{"compound": "baddeleyite (ZrO2)", "system": "(F_i–F_O) defect complex, defect charge -1, S = 1/2, O position (3 × Zr, d_avg = 2.09 Å), ~C1 point symmetry", "method": "DD-PBE0 on HSE06 geometries", "net spin on all the F atoms [electrons]": 0.03, "net spin on all the O atoms [electrons]": 0.24, "net spin on all the Zr atoms [electrons]": 0.73}
{"compound": "C-type Y2O3", "system": "(Hf_Y–F_O) defect complex, q = -2, S = 1, 6-coordinate Y site, mean Y–O distance 2.28 Å, near-C1 symmetry", "method": "r²SCAN on HSE06 geometries", "net spin on all the F atoms [electrons]": 0.03, "net spin on all the Hf atoms [electrons]": 0.12, "net spin on all the O atoms [electrons]": 0.72, "net spin on all the Y atoms [electrons]": 1.14}